[r²SCAN, at 300 K with vibrations] rhombohedral Au2Ti3C2 (R-3m, no. 166): phonon-corrected volume V at 300 K from the r2SCAN meta-GGA = 13.59 Å³ per atom
[r²SCAN, at 300 K with vibrations] hexagonal PbInNb12Si4C6 (P-6, no. 174): phonon-corrected volume V at 300 K from the r2SCAN meta-GGA = 14.81 Å³ per atom